Calculated properties

At the HSE12s level, A15 V3Si [Pm-3n] shows an electronic DOS in a window of about ±0.4 eV centered on the Fermi energy of 0.974 states/eV per atom.

According to HSE06, InPd$_2$Y$_2$ [P4/mbm] (remark: doubtful) has an electronic DOS in a window of about ±0.2 eV centered on the Fermi energy of 0.348 states/eV per atom.

According to HSE06, a (100) slab of ordered Mg$_{0.25}$Zn$_{0.75}$O [I4/mmm] (film 6.4 angstroms in thickness) has a mean nearest-neighbor separation of 2.108 Å, a slab thickness d between the centres of the outermost atoms of 4.308 Å and a shortest interatomic contact of 2.063 Å.

According to r2SCAN+SOC, Rh2Ir3Pt3 [C222] has an electronic DOS in a window of about ±0.4 eV centered on the Fermi energy of 1.197 states/eV per atom and a mixing energy relative to RhPt$_3$ and RhIr$_3$ in the I4/mmm structure of 36.29 meV/atom.

At the HSE06 level, Al on the Zn site (Al$_\text{Zn}$) (site 1 of 3) in ZnSe (zinc selenide) [R3m] (1 of 12 replaced) (remark: doubtful: it includes the strain energy of another functional's geometry) shows a substitution energy of 1.5 eV.

At the HSE06 level, Ru$_2$ErSi$_2$ [I4/mmm] shows a magnetization M of 0.6 Bohr magnetons per atom.

According to HSE06, the (110) surface of Sc4FeZn3 [P4/mmm] (11.3 Å film) has a magnetization M of 0.1 Bohr magnetons per atom.

According to MACE-MPA-0 (machine-learned potential), Cu3Ag3O2 [P1] has a formation energy of -0.2 eV per atom.

According to HISS, a (10$\bar{1}$1) slab of Zn$_3$Ta [P6$_3$/mmc] (film 9.4 angstroms in thickness) (remark: doubtful: it includes the strain energy of another functional's geometry) has a γ$_{surf}$ of 2.4 J/m^2.

According to PET-MAD-S 1.6 (machine-learned potential), a (11$\bar{2}$0) slab of RhBa$_2$ [P$\bar{3}$m1] (film 8.8 angstroms in thickness) has a γ$_{surf}$ of 0.4 J/m^2.

At the HSEsol level, a thin (111)-oriented layer of Al$_2$Ir$_6$B (ca. 9 Å thick, in the ordered crystal's own setting, outermost Al sites occupied by Cd) shows a WF of 5.3 eV.

At the DD-r2SCANH level, a neutral Se vacancy in MgZn2SSe2 [I-4m2] (54-atom cell) shows a computed widest gap in the density of states around E$_F$ of 2.539 eV and a computed E$_{gap}$ (HOMO-LUMO) of 2.539 eV.

At the HSE06 level, AlZn$_8$Mg$_3$ [R3m] shows a formation energy of -0.1 eV per atom.

At the HSEsol level, a (110) slab of In$_5$NiRh$_4$ [P4/mmm] (film 6.6 angstroms in thickness) shows a computed band gap E$_g$ of 0.0 eV.

At the r2SCAN+rVV10 level, Br substituting for Te (site 1 of 4) in Mo4S3SeTe4 [P3m1] (1 in 12) shows a substitution energy of -0.1 eV.

At the r2SCAN+rVV10+SOC level, a neutral interstitial B atom (B$_\text{i}$) in WTi$_2$ [I4/mmm] (periodic cell with 27 atoms) shows an electronic DOS in a window of about ±0.4 eV centered on the Fermi energy of 1.229 states/eV per atom.

According to v2-sregTM, a (100) film of Ta3V2C5 (about 9 Å thick ({211} on the underlying cubic axes), with W for the outermost Ta) has an electronic DOS in a window of about ±0.2 eV centered on the Fermi energy of 0.442 states/eV per atom.

At the HISS level, a (11$\bar{2}$0) slab of Zn$_3$HgS$_3$Se [R3m] (film 9.8 angstroms in thickness) shows a valence band maximum below the vacuum level of 6.7 eV.

According to PBEsol, a thin (100)-oriented layer of BiAu$_2$Pd$_2$ (ca. 14 Å thick, in the ordered crystal's own setting, outermost Au sites occupied by Pt) (remark: doubtful: the cells may differ in a second way, such as a distortion that only some of them made, so their differences needn't come from the stated change) has a WF of 4.6 eV.

According to HISS, L12 InPt$_3$ has an electronic DOS in a window of about ±0.2 eV centered on the Fermi energy of 0.574 states/eV per atom and an average band velocity magnitude at E$_F$ of 5.080 10⁵ m/s.

According to PET-MAD-S 1.6 (machine-learned potential), InZn$_2$Y$_8$ [C2/m] (remark: without LO-TO splitting) has a highest phonon wavenumber at q = 0 (without LO–TO splitting) of 180 cm⁻¹.

At the HSE06 level, a neutral vacant Hf site (Va$_\text{Hf}$) in Nb$_2$ZrHfN$_4$ [P$\bar{6}$m2] (periodic cell with 32 atoms) shows an electronic DOS in a window of about ±0.4 eV centered on the Fermi energy of 0.245 states/eV per atom.

According to PET-MAD-S 1.6 (machine-learned potential), CaSrBa$_2$Se$_2$S$_2$ [P2/m] has a polycrystalline transverse sound velocity of 2.664 km/s and an elastic Debye temperature θ$_D$ of 280.8 K.

According to LDA, a two-dimensional crystal of Sn$_2$TaZrSe$_8$ [P2/m] (layer number N = 1) has a WF of 5.7 eV.